DFT results

formula  space group  theory  remark  mixing energy relative to HfMoSi and ZrMoSi in the Pnma structure [meV per atom]
HfZr₃Mo₄Si₄  Pm  HSE  doubtful: it includes the strain energy of another functional's geometry  0.098